DFT results

crystal  space group  system  functional  remark  result
monoclinic Ga4Al4N7As  #8  B-on-Al substitution (site 1 of 4), 1 in 8  HSE  -  density of states within about 0.4 eV of the Fermi level 0.019 states/eV per atom
tetragonal Ta2W2Ru  #139  Fe-on-Ru substitution, 1 in 5  r²SCAN  -  substitution energy 0.49 eV
TiPt5Au3  Imm2  -  HISS  -  calculated band gap 0.00 eV
InGaP2  P3m1  -  r²SCAN  -  lattice constant a 4.001 Å; lattice constant c 6.621 Å; density 4.460 g/cm³; mean distance to the nearest neighbour 2.413 Å; shortest distance between two atoms 2.362 Å
rhombohedral Mg4Au3Cu  #166  -  HSE  doubtful: it includes the strain energy of another functional's geometry  formation energy -0.48 eV per atom
trigonal Ba6RhSb2  #157  neutral vacancy on the Ba sublattice (12-fold site), 27-atom cell, from the pure elements  HSE  doubtful: it includes the strain energy of another functional's geometry  formation energy -0.15 eV
rhombohedral SrLa2Ni9  #166  neutral vacancy on the Ni sublattice (site 2 of 3), 36-atom cell  HSE  doubtful  net spin moment of the cell 10.19 μB
monoclinic W5Mo7  #12  (100)-oriented surface, 20.0 Å film  r²SCAN  -  mean distance to the nearest neighbour 2.700 Å; distance between the film's outermost nuclei 17.72 Å; shortest distance between two atoms 2.654 Å
WC-type tantalum mononitride  -  Pd-on-Ta substitution, 25% Pd  r²SCAN  -  density of states within about 0.4 eV of the Fermi level 0.302 states/eV per atom
rhombohedral CaPdCuZn  #160  (11-20)-oriented surface, 4.3 Å film  vdW-DF-C09  -  work function 3.58 eV
NiRhF6  P312  -  MACE-MPA-0 (machine-learned potential)  -  lowest optical phonon at the zone centre (negative if imaginary) 136.2 cm⁻¹
MoNi2  P6/mmm  (10-10) surface, 10.5 Å film  HSE  -  density of states within about 0.2 eV of the Fermi level 0.832 states/eV per atom
TiNbNi2Zn2  -  (10-10)-oriented slab, about 15 Å thick, with Co for the outermost Ni  HSE  -  net magnetic moment 0.14 μB per atom
monoclinic CuAu2Te4  #12  (110)-oriented surface, 7.9 Å film  BEEF-vdW  -  work function 5.09 eV
AuAl  Pnma  -  GGA-PBEsol  -  density of states within about 0.4 eV of the Fermi level 0.239 states/eV per atom
Zr3TiNb2Sn2Pb  Amm2  -  HSE  -  calculated band gap 0.00 eV